Calculated properties

Task: estimate the r2SCAN+rVV10 result for $\mathrm{Co_{Fe}}$ in CuAl2-type iron digermanide (1 in every 8 substituted) (remark: doubtful: it includes the strain energy of another functional's geometry).
Answer: substitution energy E$_{sub}$ 0.0 eV

Q: What does PET-OMAD-S (machine-learned potential) give for CaRuP (No. 129)?
A: The polycrystalline shear modulus in the Voigt-Reuss-Hill approximation is 60.24 GPa, the polycrystalline Young's modulus (Hill) is 145.9 GPa, the elastic stiffness c11 is 216.7 GPa, the elastic stiffness c12 is 56.94 GPa, the elastic stiffness c13 is 48.64 GPa and the elastic stiffness c33 is 88.45 GPa.

Task: estimate the vdW-DF3-opt2 result for $\mathrm{F_{C}}$ in Ti$_{2}$GaC MAX phase (1 in every 8 substituted) (remark: doubtful: it includes the strain energy of another functional's geometry).
Answer: substitution energy E$_{sub}$ -1.3 eV

Q: What does r2SCAN+SOC give for WIr (110) (No. 123) (film thickness 9.7 Å)?
A: The work function Φ is 4.8 eV.

Q: What does r2SCAN give for Hf4Zr2CN5 (C2/m)?
A: The atomic volume is 12 Å³ per atom.

Q: What does r2SCAN give for Pt$_{2}$NiAg (11-20) (No. 166) (film thickness 5.5 Å)?
A: The magnetization M is 0.5 μB/atom.

Q: What does BEEF-vdW give for $\mathrm{Cd_{Cu}}$ in CoCuF$_{6}$ (No. 12) (1 in every 4 substituted) (remark: doubtful)?
A: The largest on-site spin moment is 2.982 Bohr magnetons.

Q: What does vdW-DF2 give for 1T-VTe2 (P-3m1)?
A: The DOS within ~0.4 eV of E$_{F}$ is 0.826 states/eV per atom, the spin polarization around the Fermi energy is 68.90 % and the largest on-site spin moment is 1.444 Bohr magnetons.

Q: What does PBEsol give for Cu$_{3}$IrIn$_{8}$ (No. 221)?
A: The formation energy per atom is -0.1 eV/atom.

Q: What does rVV10 give for Rb$_{2}$CdSnCl$_{6}$ (10-10) (No. 148) (film thickness 4.4 Å)?
A: The surface energy γ is 0.2 J/m^2.

Q: What does PBEsol give for $\mathrm{Pd_{Ag}}$ (13-fold site) in Ca$_{2}$ScAg$_{3}$ (No. 123) (Pd doping level: 8.33%)?
A: The DOS within ~0.4 eV of E$_{F}$ is 0.697 states/eV per atom.

Q: What does TASK give for SrZnSi (No. 194)?
A: The DOS within ~0.2 eV of E$_{F}$ is 0.108 states/eV per atom.

Task: estimate the HSE06 result for $\mathrm{O_{S}}$ (site 3 of 5) in NaPS$_{3}$ (No. 11) (1 in every 24 substituted).
Answer: calculated largest E$_{g}$ near the Fermi energy 3.209 eV and calculated gap between the highest occupied and lowest unoccupied levels 3.209 eV

Task: estimate the r2SCAN result for V$_{5}$Mo (No. 12).
Answer: separation of the closest pair of atoms 2.566 Å

Task: estimate the r2SCAN+D3(BJ)+SOC result for Hg$_{2}$ZnS$_{3}$ (010) (No. 36) (film thickness 10.5 Å).
Answer: electron affinity 4.7 eV

Task: estimate the rVV10 result for a neutral Nb-on-W antisite (site 3 of 3) in NbW3S3Se5 (P3m1) (36-atom cell, from the pure elements).
Answer: formation enthalpy -0.9 eV